formula & case & theory & remark & result \\
\hline
non-crystalline In-Ga oxide of metal composition In:Ga = 3:1 & O atom (neighbours Ga at 1.90 Å (which has 5 O), In at 2.10 Å (5 O), In at 2.20 Å (6 O), In at 2.32 Å (6 O)), pristine structure from quench run 3 & r2SCAN ΔSCF & not checked against measurements; a learned potential made the glass & core-electron binding energy shift ΔCEBE of O 1s from the O mean in the defect-free film 0.33 eV \\
pristine iridium (111) substrate & O atom (bonded to C, and to Ir of the surface) of intact adsorbed EtCOOH, areal coverage of 0.98 per square nanometer & PBEsol ΔSCF on r2SCAN+rVV10 geometries & not checked against measurements & core-level O 1s binding-energy shift (relative to O bonded to C in gaseous EtCOOH, after adding the adsorbate-free surface's work function) -0.34 eV \\
CoCp(CO)2 adsorbed on bare bixbyite In2O3(111) & molecular adsorbate, areal density 0.56 nm⁻² & r2SCAN+rVV10 & - & shortest O_ads–In_surf bond distance 2.53 Å; largest Co-C bond length change upon adsorption 0.040 Å; largest C-C bond length change upon adsorption -0.010 Å \\
the gas-phase dissociative ionization e⁻ + MgI(OH) → Mg(OH) + I⁺ + 2 e⁻ & - & CCSD(T)//ωB97X-D3(BJ) & not checked against measurements & thermochemical threshold at 0 K 13.68 eV \\